L12 TiPt3 [Pm-3m], +2.4% biaxial strain in the (001) plane by AM05 -> calculated band gap Eg 0.0 eV